[r2SCAN] ilmenite-type NbLiO₃, barium substitutional on niobium (BaNb), 1 out of 8: theoretical width of the largest electronic gap close to EF = 2.146 eV, theoretical energy gap between occupied and unoccupied states = 1.538 eV; vs measured: undoped NbLiO3 (R3c): optical gap = 3.85 eV (single crystal, congruent composition, absorption edge at 322 nm)
[optB86b-vdW] MoNb₄ [I4/m], (110) facet, 20.6 Å thick film: workfunction = 3.89 eV